Simulation summary

Calculations on the (111) surface of PtAg3 (Pm-3m) (9.3 Å film) with PW91 (remark: doubtful: it includes the strain energy of another functional's geometry) yield a surface energy of 0.87 J/m².

Calculations on a MoReS₂Te₂(110) slab (No. 44) (thickness t = 15.1 Å) with GGA-PBEsol yield a mean distance to the nearest neighbour of 2.461 Å, a distance between the film's outermost nuclei of 14.26 Å and a shortest distance between two atoms of 2.275 Å.

With HSEsol, we obtain for a ferroelectric orthorhombic hafnia(100) slab (thickness t = 10.4 Å) (remark: doubtful: the cells may differ in a second way, such as a distortion that only some of them made, so their differences needn't come from the stated change) an electron affinity of 2.68 eV. In experiments on HfO2 (phase not stated), the electron affinity is 2.7 eV.

With GGA-PBE, we obtain for a (110)-cut slab of CoFe (~8 Å thick) a magnetic moment of 2.26 μB per atom.

Calculations on the (111) surface plane of cuprite (copper(I) oxide) (thickness t = 7.3 Å) with GGA-PBEsol yield a mean distance to the nearest neighbour of 1.830 Å, a distance between the film's outermost nuclei of 6.181 Å and a shortest distance between two atoms of 1.813 Å.

Calculations on Fe substituting for Ni in CaNiZnP2 (I-4m2) (1 in 5) with GGA-PBEsol yield a lattice constant a of 3.843 Å, a lattice constant c of 10.49 Å, a mean distance from the doped site to its 4 nearest neighbours of 2.278 Å and a change in volume per atom of 0.032 %.

With GGA-PBEsol, we obtain for the (001) surface of wulfenite (PbMoO4) (I41/a) (9.0 Å film) an electron affinity of 4.46 eV.

With GGA-PBE, we obtain for rhombohedral cadmium metastannate an electron effective mass of 0.17 electron masses.